Compound & System & Method & Remark & Initial-state ΔBE(Zn 1s) vs. the Zn mean in the defect-free film [eV] & Initial-state Zn 1s core-level binding energy shift relative to the same atom in the defect-free structure [eV] \\
\hline
low-density a-InGaZnO$_4$ (ρ = 5.24 g/cm³) & Zn atom (bonded to 4 O; 3.80 Å from the defect) at an O vacancy holding one H (charge +1; as H on metal; the missing O was bonded to 2 In and 1 Ga; nearest metals Ga at 1.8 Å, In at 2.3 Å, In at 2.4 Å, Ga at 3.3 Å and In at 3.4 Å) & r²SCAN & not checked against measurements; a learned potential made the glass; without the cell's charged background, about 0.2 eV higher per unit of positive charge; with the core hole its sign may differ & 0.27 & 0.27 \\